rock-salt YAs (space group Fm-3m), (111) surface, ending in half a plane of Y over As
functional: r2SCAN
half the trace of the surface stress tensor (tensile positive): -1.0 N/m

(011)-oriented orthorhombic Sc2SbSe surface (space group No. 59), top layer Se, then Sc
functional: r2SCAN
half the trace of the surface stress tensor (tensile positive): 0.9 N/m

Nb2O2F3 (space group C2/c), (100) surface, ending in half a plane of F over F and Nb
functional: r2SCAN
half the trace of the surface stress tensor (tensile positive): 0.2 N/m

(110)-oriented monoclinic Ir2Ca2Si surface (space group No. 15), top layer Ca, then Ir
functional: r2SCAN
half the trace of the surface stress tensor (tensile positive): 1.5 N/m

(10-14)-oriented rhombohedral Ga5Ba6N surface (space group No. 167), top layer Ba, then Ba and 2 Ga
functional: r2SCAN
half the trace of the surface stress tensor (tensile positive): 0.8 N/m

(001)-oriented orthorhombic Ir2Mg2Ge surface (space group No. 71), top layer Mg, then Ir2Ge
functional: r2SCAN
half the trace of the surface stress tensor (tensile positive): 0.7 N/m

(100)-oriented tetragonal Zr3Si surface (space group No. 86), top layer Zr, then Si and Zr
functional: r2SCAN
half the trace of the surface stress tensor (tensile positive): 1.5 N/m

(0001)-oriented rhombohedral GaNi2Ba surface (space group No. 166), top layer a half-occupied layer of Ba, then Ni
functional: r2SCAN
half the trace of the surface stress tensor (tensile positive): 0.6 N/m

(001)-oriented orthorhombic PdMg6 surface (space group No. 63), top layer a half-occupied layer of Mg, then Mg
functional: r2SCAN
half the trace of the surface stress tensor (tensile positive): 1.1 N/m

(111)-oriented rock-salt yttrium monosulfide surface, top layer a half-occupied layer of S, then Y
functional: r2SCAN
half the trace of the surface stress tensor (tensile positive): 1.0 N/m

CdZnTeSe (space group R3m), (11-20) surface, ending in CdZnTeSe over CdZnTeSe
functional: r²SCAN+rVV10
half the trace of the surface stress tensor (tensile positive): 0.3 N/m

ZnVO3 (space group P-1), (010) surface, ending in O over VO
functional: r2SCAN
half the trace of the surface stress tensor (tensile positive): 2.1 N/m

Sc2Fe3Si (space group P63/mmc), (0001) surface, ending in half a plane of Si over Sc
functional: r2SCAN
half the trace of the surface stress tensor (tensile positive): 2.4 N/m

(101)-oriented tetragonal VZrGe surface (space group No. 139), top layer a half-occupied layer of V, then Zr
functional: r2SCAN
half the trace of the surface stress tensor (tensile positive): 1.1 N/m

(01-12)-oriented rhombohedral VTiO3 surface (space group No. 148), top layer O, then O and TiV
functional: r²SCAN+U
half the trace of the surface stress tensor (tensile positive): 0.0 N/m

(102)-oriented tetragonal CoMnHf2 surface (space group No. 123), top layer CoMnHf2, then CoMnHf2
functional: r2SCAN
half the trace of the surface stress tensor (tensile positive): 1.0 N/m

(103)-oriented tetragonal Cu2SmGe2 surface (space group No. 139), top layer Cu, then Ge
functional: r2SCAN
half the trace of the surface stress tensor (tensile positive): 0.3 N/m

(102)-oriented tetragonal ordered CuIn0.5Al0.5S2 surface (space group No. 121), top layer S, then Cu2InAlS2
functional: r2SCAN
half the trace of the surface stress tensor (tensile positive): 0.2 N/m

(101)-oriented tetragonal AlZrHf2 surface (space group No. 123), top layer a half-occupied layer of HfAl, then HfZr
functional: r2SCAN
half the trace of the surface stress tensor (tensile positive): 2.0 N/m

(100)-oriented NaCl-type americium antimonide surface, top layer AmSb, then AmSb
functional: r²SCAN+rVV10
half the trace of the surface stress tensor (tensile positive): 0.6 N/m

Cs3Tl2Cl9 (space group R-3c), (10-11) surface, ending in Cl (out of CsCl3) over CsCl2 (out of CsCl3) and Tl
functional: r²SCAN+rVV10
half the trace of the surface stress tensor (tensile positive): 0.1 N/m

YCoGe2 (space group Cmcm), (131) surface, ending in Co over Ge
functional: r2SCAN
half the trace of the surface stress tensor (tensile positive): 2.1 N/m

Li2Pd (space group P6/mmm), (10-11) surface, ending in Li over Pd
functional: r2SCAN
half the trace of the surface stress tensor (tensile positive): 1.0 N/m

(100)-oriented orthorhombic AlPdYb surface (space group No. 62), top layer Yb, then Al
functional: r2SCAN
half the trace of the surface stress tensor (tensile positive): 1.4 N/m

(101)-oriented tetragonal Rh2LaSi2 surface (space group No. 139), top layer a half-occupied layer of La, then Rh
functional: r2SCAN
half the trace of the surface stress tensor (tensile positive): 1.1 N/m

(001)-oriented monoclinic V2Se surface (space group No. 12), top layer VSe, then Se
functional: r2SCAN
half the trace of the surface stress tensor (tensile positive): -0.3 N/m

(001)-oriented monoclinic Cu2Sr2S3 surface (space group No. 12), top layer S, then Cu
functional: r2SCAN
half the trace of the surface stress tensor (tensile positive): 0.2 N/m

(110)-oriented cubic GaZnScY surface (space group No. 216), top layer GaZnScY, then GaZnScY
functional: r2SCAN
half the trace of the surface stress tensor (tensile positive): 1.4 N/m

(010)-oriented triclinic YPSe3S surface (space group No. 2), top layer Se, then Se and PSe
functional: r²SCAN+rVV10
half the trace of the surface stress tensor (tensile positive): -0.2 N/m

rock-salt TmAs (space group Fm-3m), (110) surface, ending in TmAs over TmAs
functional: r2SCAN
half the trace of the surface stress tensor (tensile positive): 1.0 N/m

(211)-oriented tetragonal Tl3Ce5 surface (space group No. 140), top layer Ce, then Ce
functional: r2SCAN
half the trace of the surface stress tensor (tensile positive): 1.1 N/m

hexagonal Li3As (lithium arsenide) (space group No. 194), (0001) face, top layer Li, then LiAs
functional: r2SCAN
half the trace of the surface stress tensor (tensile positive): 0.6 N/m